[La(C2H4NO2)(H2O)8]2+ in water, tricapped trigonal prismatic, singlet, ligand bound by 1 carboxyl O; ligand, in any protonation state: glycinate
functional: ωB97M-V/SMD//B3LYP-D4 with no outer waters
Wiberg bond index (WBI) for La–O(carboxyl): 0.26
WBI_min(La–OH2): 0.22
maximum La–OH₂ Wiberg bond index: 0.29